DFT results

Compound & Space group & System & Functional & Result \\
\hline
ordered PbS₀.₇₅Se₀.₂₅ & P2₁/m & - & DFT (PBEsol) & average volume per atom 26.4 Å3/atom \\
Ag4Al3 & Immm & (100) surface, 6.1 Å film & DFT (PBEsol) & workfunction 4.23 eV \\
magnesium molybdenum fluoride (MgMoF₆) & C2/m & - & CHGNet 0.3.0+D3(BJ) (machine-learned potential) & VRH shear modulus G 12.88 GPa; isotropic Young's modulus in the Voigt–Reuss–Hill (VRH) scheme 32.12 GPa; ν_VRH 0.247 \\
Al2CS & I-42d & (110) surface, 7.1 Å film & rMS-RPBEl & IP 5.05 eV \\